Simulation summary

| Formula | Space group | Case | Method | Remark | Result |
|---|---|---|---|---|---|
| reaction Ru(acac)2(CO)2* → Ru(CH3C(O)CC(CH3)O)(acac)(CO)2* + H* on Al-terminated RuAl(100) precovered with 1.9 CH3CH(CH2)CH3 per nm² | - | 1.61 nm² cell, acac: acetylacetonate | harmonic transition-state theory on rev-vdW-DF2 | this method missed its lab check on clean surfaces' barriers; may be too fast, as any rise to the separated fragments isn't counted | log10 of the forward rate constant in s⁻¹ (200 °C) 2.9; log10 of the forward rate constant in s⁻¹ (300 °C) 4.6; log10 of the forward rate constant in s⁻¹ (400 °C) 5.8 |
| amorphous In-Ga-Zn oxide (In:Ga:Zn = 2:1:3) | - | O atom (bonded to 1 In, 1 Ga and 2 Zn; to 1 In, 1 Ga and 1 Zn without the defect; 2.81 Å from the defect) at an O vacancy holding one H (charge -1; as H on metal; the missing O was bonded to 2 In, 1 Ga and 1 Zn; nearest metals In at 1.8 Å, In at 2.2 Å, Ga at 2.4 Å, Zn at 2.8 Å and Zn at 3.4 Å) | DFT-r2SCAN | not checked against measurements; a learned potential made the glass; it may ionize in a larger cell; metals trap two of the electrons, and in HSE06 such forms are almost never as stable as charge +1; includes a lasting rearrangement of the glass; without the cell's charged background, about 0.2 eV higher per unit of positive charge; with the core hole its sign may differ | initial-state O 1s binding-energy shift (relative to its element's mean in the defect-free film) -0.40 eV; initial-state O 1s binding-energy shift (relative to the same atom without the defect) -0.12 eV |
| SrF2 | Fm-3m | fluorite-type structure, in shear on (001) along [110], other stresses relaxed | RPBE | not checked against measurements; in r2SCAN an instability sets in before the peak | engineering shear strain at the peak stress 22.8 % |
| reaction Co(CO)3(NO)(g) + 3/2 O2(g) → Co(s) + 3 CO2(g) + NO(g) | - | - | r²SCAN+rVV10//rev-vdW-DF2 | this method missed its lab check, putting depositions too far uphill | electronic reaction energy -6.07 eV; reaction free energy with each gas at 1 bar (200 °C) -6.74 eV; reaction free energy with each gas at 1 bar (300 °C) -6.88 eV; reaction free energy with each gas at 1 bar (400 °C) -7.02 eV |
| the gas-phase ligand exchange TiCpCl3 + Al(CH3)3 → Ti(CH3)Cl3 + Al(CH3)2Cp | - | - | CCSD(T)//ωB97X-D3(BJ) | not checked against measurements | reaction enthalpy at 298 K 114.9 kJ/mol |
| diffusion of the pair of substitutional Ru and a vacancy on Ni sites along the (110) twin boundary in MnP-type NiSi | - | - | DFT-PBEsol | not checked against measurements | migration barrier (along [001]) 2.39 eV; migration barrier (along [1-10]) 2.39 eV; migration barrier in the easiest direction minus the bulk's -0.42 eV; migration barrier in the easiest direction minus the bulk's, plus the segregation energy -0.95 eV |
| intermediate in the aqueous oxidation of the Si-Si bond of SiF-Si at a corner of a ten-atom cage cut from silicon and capped with H, as on a (111) face (a cluster model of silicon) by H2O2 with F⁻ | - | 3 further explicit waters, etchant at 1 mol/L, its parts already together, multistep oxidation; at this point: adduct | B3LYP-D4/C-PCM | - | Si-Si distance (bond to the leaving group) 2.477 Å; Si-O distance (new bond) 1.762 Å; angle between the new bond and the bond to the leaving group 77 degrees |
| c-BN | - | C–vacancy complex (C_N–V_B), charge -1, spin 1/2, about Cs symmetry, nucleus: N with 3 B at 1.48 to 1.50 Å, 2.76 Å from the atom with the most spin | PBEsol on HSE06 geometries | - | isotropic ¹⁴N hyperfine coupling a -8.09 MHz; axial ¹⁴N hyperfine coupling b (A∥ = a + 2b) -2.55 MHz; quadrupole coupling eQVzz/h of ¹⁴N -1.96 MHz; net spin on the atom (in its Voronoi cell) -0.041 electrons |